First-principles data

At the DFT (PBE) level, rutile (TiO2) (P = 10 GPa) shows a density of 4.326 g/cm³, a mean distance to the nearest neighbour of 1.943 Å and a shortest distance from Ti to another atom of 1.943 Å. Measurements on TiO2 (rutile, P42/mnm) at ambient pressure find a density of 4.25 g/cm³.